DFT results

interstitial C atom in a stack of amorphous Al2O3 between two Mo(110) electrodes, with 6.2 excess O atoms per nm², site: outer electrode plane at interface 1, sheet concentration: 8.9×10¹³/cm² by GGA-PBEsol (remark: one site in one model; only its sign was checked against measurements) → change in the barrier to electrons at the gate electrode (positive when the effective work function goes up) 0.17 eV
Cl substituting for O in a stack of amorphous Al2O3 sandwiched between W(110) electrodes, with 6.2 nm⁻² of excess O, site coordinated to 1 Al and 3 W, 1.8 Å from the electrode's surface plane at interface 1, 8.8×10¹³ cm⁻² by LAK (remark: one site in one model; the defect moves or rebonds away from this site; includes a wider rearrangement of the stack; another form of the defect shifts it differently; only its sign was checked against measurements) → change in the barrier to electrons at the gate electrode (positive when the effective work function goes up) 0.84 eV
La doping on the Hf site in an amorphous HfO2 capacitor stack with Ru(0001) electrodes on both sides, site coordinated to 5 O and 3 Ru, 2.6 Å from the electrode's surface plane at interface 1, 10.5×10¹³ cm⁻² by LAK (remark: one site in one model; includes a wider rearrangement of the stack; only its sign was checked against measurements) → change in the barrier to electrons at the gate electrode (positive when the effective work function goes up) 0.38 eV
F on O's site in a stack of orthorhombic Hf0.5Zr0.5O2 between TiN(111) electrodes with 5.6 more O per nm², 3.8 Å from the electrode's outer plane at interface 1, in the orthorhombic Hf0.5Zr0.5O2, at a site bonded to 2 Hf + 1 Zr, 6.3×10¹³ per cm² by r²SCAN (remark: one site in one model; the oxide holds a little charge at the Fermi level; only its sign was checked against measurements) → change in the barrier to electrons at the gate electrode (positive when the effective work function goes up) -0.10 eV
interstitial O in a stack of amorphous ZrO2 sandwiched between TiN(001) electrodes, d = 1.9 Å from the electrode's outermost plane, interface 1, 8.6×10¹³ cm^-2 by r²SCAN (remark: one site in one model; includes another atom's leaving its site; includes a wider rearrangement of the stack; the oxide holds a little charge at the Fermi level; only its sign was checked against measurements) → change in the barrier to electrons at the gate electrode (positive when the effective work function goes up) 0.10 eV
Al on Ta's site in a stack of amorphous Al2O3 between TaN(001) electrodes with 4.8 more O per nm², outermost electrode layer at interface 1, site coordinated by 5 N + 1 O, 8.0×10¹³ cm⁻² by r²SCAN (remark: one site in one model; only its sign was checked against measurements) → change in the barrier to electrons at the gate electrode (positive when the effective work function goes up) -0.04 eV
Al on Ti's site in a stack of amorphous SiO2 between TiN(001) electrodes with 1.7 more O per nm², topmost electrode plane facing the oxide at interface 1, 5 N ligands, Ns = 8.6×10¹³ cm⁻² by HSE (remark: one site in one model; only its sign was checked against measurements) → change in the barrier to electrons at the gate electrode (positive when the effective work function goes up) 0.01 eV
interstitial O in a stack of amorphous Al2O3 between TiN(001) electrodes, 2.0 Å from the electrode's outer plane at interface 2, 8.6×10¹³ per cm² by GGA-PBEsol (remark: one site in one model; includes a wider rearrangement of the stack; only its sign was checked against measurements) → change in the barrier to electrons at the gate electrode (positive when the effective work function goes up) 0.06 eV
interstitial F in a stack of monoclinic HfO2(010) between Pt(111) electrodes, 1.9 Å from the electrode's outer plane at interface 1, 9.4×10¹³ per cm² by HSE (remark: one site in one model; run without spin; only its sign was checked against measurements) → change in the barrier to electrons at the gate electrode (positive when the effective work function goes up) 0.08 eV
La on Hf's site in a stack of monoclinic HfO2(001) between TaC(001) electrodes, 2.6 Å from the electrode's outer plane at interface 1, at a site bonded to 1 C + 5 O, 7.5×10¹³ per cm² by GGA-PBEsol (remark: one site in one model; includes another atom's leaving its site; another form of the defect shifts it differently; only its sign was checked against measurements) → change in the barrier to electrons at the gate electrode (positive when the effective work function goes up) 0.33 eV
Si_Ru in Ru(0001)/a-SiO2/Ru(0001) (O excess of 1.1 nm⁻²), outermost electrode layer at interface 1, site coordinated by 1 O + 9 Ru, 10.5×10¹³ cm⁻² by HSE (remark: one site in one model; run without spin; only its sign was checked against measurements) → change in the barrier to electrons at the gate electrode (positive when the effective work function goes up) 0.20 eV
N vacancy in a stack of monoclinic HfO2(010) between TiN(001) electrodes with 3.7 more O per nm², located in the electrode at a distance of 4.2 Å from interface #1, CN = 6 (Ti), areal concentration 9.4×10¹³ cm⁻² by r²SCAN (remark: one site in one model; includes a wider rearrangement of the stack; only its sign was checked against measurements) → change in the barrier to electrons at the gate electrode (positive when the effective work function goes up) 0.10 eV
interstitial H in a stack of monoclinic HfO2(010) between W(110) electrodes with 5.6 more O per nm², 1.3 Å from the electrode's outer plane at interface 1, 9.4×10¹³ per cm² by LAK (remark: one site in one model; only its sign was checked against measurements) → change in the barrier to electrons at the gate electrode (positive when the effective work function goes up) -0.02 eV
oxygen interstitial in an platinum(111)/amorphous SiO2/platinum(111) stack, d = 1.0 Å from the electrode's outermost plane, interface 2, 9.9×10¹³ cm^-2 by HSE (remark: one site in one model; run without spin; only its sign was checked against measurements) → change in the barrier to electrons at the gate electrode (positive when the effective work function goes up) 0.13 eV
F-for-O substitution in a metal-insulator-metal structure (W(001) electrodes, orthorhombic Hf0.5Zr0.5O2), site coordinated to 1 W and 2 Zr, 2.2 Å from the electrode's surface plane at interface 2, 7.5×10¹³ cm⁻² by r²SCAN (remark: one site in one model; includes a wider rearrangement of the stack; only its sign was checked against measurements) → change in the barrier to electrons at the gate electrode (positive when the effective work function goes up) 0.00 eV
C substituting for O in a stack of amorphous SiO2 sandwiched between W(110) electrodes, with 1.8 nm⁻² of excess O, site coordinated to 1 Si and 2 W, 1.2 Å from the electrode's surface plane at interface 1, 8.8×10¹³ cm⁻² by LAK (remark: one site in one model; only its sign was checked against measurements) → change in the barrier to electrons at the gate electrode (positive when the effective work function goes up) 0.07 eV
O substituting for N in a stack of amorphous SiO2 sandwiched between TaN(001) electrodes, with 4.0 nm⁻² of excess O, topmost electrode plane facing the oxide at interface 1, 5 Ta ligands, Ns = 8.0×10¹³ cm⁻² by r²SCAN (remark: one site in one model; only its sign was checked against measurements) → change in the barrier to electrons at the gate electrode (positive when the effective work function goes up) -0.04 eV
interstitial O in a stack of amorphous Ta2O5 between TiN(001) electrodes with 5.2 more O per nm², 1.8 Å from the electrode's outer plane at interface 2, 8.6×10¹³ per cm² by GGA-PBEsol (remark: one site in one model; includes another atom's leaving its site; only its sign was checked against measurements) → change in the barrier to electrons at the gate electrode (positive when the effective work function goes up) -0.14 eV
interstitial H in a stack of monoclinic HfO2(010) between Mo(110) electrodes, 1.2 Å from the electrode's outer plane at interface 1, 9.4×10¹³ per cm² by HSE (remark: one site in one model; only its sign was checked against measurements) → change in the barrier to electrons at the gate electrode (positive when the effective work function goes up) 0.00 eV
Ti on Hf's site in a stack of amorphous HfO2 between Ti3AlC(001) electrodes, 2.2 Å from the electrode's outer plane at interface 1, at a site bonded to 1 Al + 5 O, 7.2×10¹³ per cm² by r²SCAN (remark: one site in one model; includes a wider rearrangement of the stack; the oxide holds a little charge at the Fermi level; only its sign was checked against measurements) → change in the barrier to electrons at the gate electrode (positive when the effective work function goes up) 0.17 eV
O vacancy in an m-HfO2(001) stack contacted on both sides by TaN(001) electrodes, interface #1, 4.4 Å from the electrode's outermost atomic layer, in the monoclinic phase of HfO2, CN = 3 (Hf), 7.5×10¹³/cm² by r²SCAN (remark: one site in one model; only its sign was checked against measurements) → change in the barrier to electrons at the gate electrode (positive when the effective work function goes up) -0.01 eV
F on O's site in a stack of amorphous HfO2 and amorphous SiO2 between TiN(001) electrodes with 1.7 more O per nm², 2.1 Å from the electrode's outer plane at interface 1 (with the amorphous HfO2), at a site bonded to 2 Hf + 1 Ti, 8.6×10¹³ per cm² by LAK (remark: one site in one model; only its sign was checked against measurements) → change in the barrier to electrons at the gate electrode (positive when the effective work function goes up) -0.17 eV